## L10 VRh(110) surface, 15.3 Å film
HISS results
work function Φ: 4.5 eV

## corundum-type vanadium trioxide, phosphorus dopant on an oxygen site (P_O), 1 in 24
GAM results
remark: doubtful: the result may owe much to the strain of another method's geometry
density of states N(E) averaged over approximately E_F ± 0.4 eV: 0.677 states/eV per atom

## RhPt3Sb8 [R-3]
r²SCAN results
formation energy from the elements: -0.5 eV/atom

## KNaZnSe2 [C2/c], (001) surface, 8.1 Å film
r2SCAN+D3(BJ) results
surface energy σ: 0.4 J m-2